Calculated properties

rev-vdW-DF2 gives subsurface interstitial B under the Si-terminated MnP-type RhSi(011) surface (axes b < a < c, 1.3 B atoms/nm², most stable site up to 2.15 Å deep) (remark: this method missed its lab check on pure metals; metastable, as a structure with a displaced host atom lies lower) an absorption energy (B taken from gaseous BH3 minus 3/2 H2, negative if exothermic) of -0.11 eV and an energy relative to B on the surface of -0.03 eV. BEEF-vdW on rescaled rev-vdW-DF2 geometries gives C at a subsurface interstitial site of the Ni/Si-terminated NiSi(010) surface (b < a < c setting, C coverage 1.7 nm⁻², lowest-energy site ≤ 2.15 Å deep) (remark: the same calculation in rev-vdW-DF2 missed its lab check on pure metals; a host atom moved far off its site) an absorption energy (C taken from gaseous CH4 minus 2 H2, negative if exothermic) of 2.52 eV and an energy relative to C on the surface of 0.69 eV. rev-vdW-DF2 predicts that nitrogen interstitial in the subsurface region of Ru(10-11) (energetically most favourable site 2.15–4.3 Å into the slab, at 1.5 N atoms per square nanometre) (remark: this method missed its lab check on pure metals) has an absorption energy (N taken from gaseous NH3 minus 3/2 H2, negative if exothermic) of 2.39 eV and an energy relative to N on the surface of 2.73 eV. RPBE on rescaled rev-vdW-DF2 geometries predicts that subsurface interstitial S under the Si-terminated Mo3Si(110) surface (1.5 S atoms/nm², most stable site up to 2.15 Å deep) (remark: the same calculation in rev-vdW-DF2 missed its lab check on pure metals; a host atom moved far off its site; metastable, as a structure with a displaced host atom lies lower) has an absorption energy (S taken from gaseous H2S minus H2, negative if exothermic) of 3.14 eV and an energy relative to S on the surface of 4.52 eV. rev-vdW-DF2 gives O at a subsurface interstitial site of the Co/Si-terminated CoSi2(110) surface (O areal density 1.2 nm⁻², energetically preferred site in the top 2.15 Å of the solid) (remark: this method missed its lab check on pure metals) an absorption energy (O taken from gaseous H2O minus H2, negative if exothermic) of 1.30 eV and an energy relative to O on the surface of 2.54 eV. BEEF-vdW on rescaled rev-vdW-DF2 geometries gives subsurface interstitial C under the W(100) surface (1.2 C atoms/nm², most stable site up to 2.15 Å deep) (remark: the same calculation in rev-vdW-DF2 missed its lab check on pure metals) an absorption energy (C taken from gaseous CH4 minus 2 H2, negative if exothermic) of 1.87 eV and an energy relative to C on the surface of 2.04 eV. RPBE on rescaled rev-vdW-DF2 geometries gives P occupying an interstitial site under the (131) surface of TiSi2 in the C54 structure with mixed Si/Ti termination (cell axes ordered a < b < c, 1.4 P/nm², most stable subsurface site (0–2.15 Å)) (remark: the same calculation in rev-vdW-DF2 missed its lab check on pure metals; a host atom moved far off its site; metastable, as a structure with a displaced host atom lies over 1 eV lower) an absorption energy (P taken from gaseous PH3 minus 3/2 H2, negative if exothermic) of 2.39 eV and an energy relative to P on the surface of 3.75 eV. RPBE on rescaled rev-vdW-DF2 geometries predicts that Ru/Si-terminated CsCl-type RuSi(110) slab with F in a subsurface interstitial position (energetically most favourable site 2.15–4.3 Å into the slab, at 1.4 F atoms per square nanometre) (remark: the same calculation in rev-vdW-DF2 missed its lab check on pure metals) has an absorption energy (F taken from gaseous HF minus ½ H2, negative if exothermic) of 4.55 eV and an energy relative to F on the surface of 5.27 eV. rev-vdW-DF2 gives subsurface interstitial F under the Si-terminated IrSi(011) surface (axes b < a < c, 1.3 F atoms/nm², most stable site up to 2.15 Å deep) (remark: this method missed its lab check on pure metals; a host atom moved far off its site) an absorption energy (F taken from gaseous HF minus ½ H2, negative if exothermic) of 2.46 eV and an energy relative to F on the surface of 4.09 eV. BEEF-vdW on rescaled rev-vdW-DF2 geometries gives B at a subsurface interstitial site of the Al/Ru-terminated RuAl(110) surface (B areal density 1.3 nm⁻², energetically preferred site in the top 2.15 Å of the solid) (remark: the same calculation in rev-vdW-DF2 missed its lab check on pure metals) an absorption energy (B taken from gaseous BH3 minus 3/2 H2, negative if exothermic) of -0.52 eV and an energy relative to B on the surface of 0.51 eV. r2SCAN+rVV10 on rescaled rev-vdW-DF2 geometries predicts that subsurface interstitial B under the TiN(100) surface (1.4 B atoms/nm², most stable site 2.15 to 4.3 Å deep) (remark: the same calculation in rev-vdW-DF2 missed its lab check on pure metals) has an absorption energy (B taken from gaseous BH3 minus 3/2 H2, negative if exothermic) of 4.58 eV and an energy relative to B on the surface of 3.89 eV. r2SCAN+rVV10 on rescaled rev-vdW-DF2 geometries gives B at a subsurface interstitial site of the Si-terminated hexagonal-phase MoSi2(10-11) surface (energetically most favourable site 2.15–4.3 Å into the slab, at 1.4 B atoms per square nanometre) (remark: the same calculation in rev-vdW-DF2 missed its lab check on pure metals) an absorption energy (B taken from gaseous BH3 minus 3/2 H2, negative if exothermic) of 0.32 eV and an energy relative to B on the surface of 1.25 eV.